Compound	Functional	Equilibrium interface separation deq [angstrom]
Cr (110)/HfO2 (110) (polar orthorhombic hafnia structure)	r²SCAN+rVV10	1.44
Cu(001) on In2O3(11−20) (corundum structure)	r²SCAN+rVV10	1.53
Ba (110)/Nb2O5 (111) (B-type pentoxide structure)	r²SCAN+rVV10	0.56
Cr (110)/AlF3 (01−12) (rhombohedral trifluoride structure)	r²SCAN+rVV10	1.57
Sn (100)/BaF2 (110) (fluorite structure)	r²SCAN+rVV10	2.84
Pb (001)/PbWO4 (001) (scheelite structure)	r²SCAN+rVV10	2.73
Tl (0001)/Ca-terminated CaZrO3 (010) (orthorhombic perovskite structure)	r²SCAN+rVV10	2.77
CuAu (101)/Ga2O3 (100) (β-gallia structure)	r²SCAN+rVV10	2.33
Co(0001) on MoSi2(001) (molybdenum disilicide structure)	r²SCAN+rVV10	1.83
In (101)/CdF2 (111) (fluorite structure)	r²SCAN+rVV10	2.53
CoAl (110)/KCl (110) (rock salt structure)	r²SCAN+rVV10	2.53
Fe (110)/Sr-terminated SrSnO3 (010) (orthorhombic perovskite structure)	r²SCAN+rVV10	2.47
Rh (001)/MgO (001) (rock salt structure)	r²SCAN+rVV10	2.46
Nb (110)/ScN (001) (rock salt structure)	r²SCAN+rVV10	1.67
Cr (110)/MoB (112) (α-MoB structure)	r²SCAN+rVV10	1.79
Pt(111) on Si-ended La2SiO5(010) (X1 oxyorthosilicate structure)	r²SCAN+rVV10	2.04